First-principles data

compound & case & theory & remark & lattice thermal conductivity (T = 300 K, boundary mean free path Λ$_{b}$ = 20 nm) [W m-1 K-1] & lattice thermal conductivity (T = 300 K, boundary mean free path Λ$_{b}$ = 100 nm) [W m-1 K-1] & lattice thermal conductivity (T = 300 K, boundary mean free path Λ$_{b}$ = 1000 nm) [W m-1 K-1] \\
\hline
4H-silicon carbide & H atom occupying a C lattice site, 4H, C k site, +1 charge state, off-center H, free-carrier scattering neglected, defect concentration 1×10²⁰ cm⁻³, directionally averaged & PBEsol (partly with r2SCAN force constants) + T-matrix and Boltzmann transport & the same calculation in r2SCAN missed its lab check on dopants that give free carriers; the defect's scattering is probably a little low; from a small supercell, whose images affect the defect strongly; rough, as an atom is too loosely held to be harmonic & 22.9 & 43.8 & 65.2 \\